WSTe in Pm
functional: GW (G0W0 from PBE)
calculated energy band gap: 1.0 eV

HfZrNbSe6, two-dimensional structure, strained +1.5% along both in-plane axes
functional: PBE
remark: doubtful
DOS within ~0.2 eV of EF: 0.555 states/eV per atom